DFT results

- hexagonal Zr2V3Ir (P6_3/mmc): PET-OMAD-S (machine-learned potential) lowest Γ-point phonon frequency excluding acoustic modes (imaginary reported as negative) 79.30 cm-1
- hexagonal Ta3Te4 (P6_3/m): DFT (PBEsol) lowest Γ-point phonon frequency excluding acoustic modes (imaginary reported as negative) 50.71 cm-1
- tetragonal TaPt8 (I4/mmm): PET-OMat-S (machine-learned potential) lowest Γ-point phonon frequency excluding acoustic modes (imaginary reported as negative) 89.73 cm-1
- hexagonal LaMn3Ge2 (P6_3/mmc): r2SCAN meta-GGA (remark: doubtful) lowest Γ-point phonon frequency excluding acoustic modes (imaginary reported as negative) 40.27 cm-1
- tetragonal Mn5ZnGa4 (P4/mmm): PET-OMat-S (machine-learned potential) lowest Γ-point phonon frequency excluding acoustic modes (imaginary reported as negative) 59.79 cm-1
- W2Ga2Al7 (C2/m): PET-OMat-S (machine-learned potential) lowest Γ-point phonon frequency excluding acoustic modes (imaginary reported as negative) 70.36 cm-1
- tetragonal NaAlPo2 (I4/mcm): PET-MAD-S 1.6+D3(BJ) (machine-learned potential) lowest Γ-point phonon frequency excluding acoustic modes (imaginary reported as negative) 53.75 cm-1
- tetragonal BaAu2SnSb (I-4m2): DFT (PBEsol) lowest Γ-point phonon frequency excluding acoustic modes (imaginary reported as negative) 35.81 cm-1
- tetragonal TaNi (P4/nmm): MACE-MPA-0 (machine-learned potential) lowest Γ-point phonon frequency excluding acoustic modes (imaginary reported as negative) 90.14 cm-1
- orthorhombic Ni8InSn2 (Immm): PET-OMat-S (machine-learned potential) lowest Γ-point phonon frequency excluding acoustic modes (imaginary reported as negative) 96.49 cm-1
- tetragonal ordered In0.2Al0.8Sb (I-4m2): DFT (PBEsol) lowest Γ-point phonon frequency excluding acoustic modes (imaginary reported as negative) 39.03 cm-1
- monoclinic MnPd10 (C2/m): DFT (PBEsol) lowest Γ-point phonon frequency excluding acoustic modes (imaginary reported as negative) 99.24 cm-1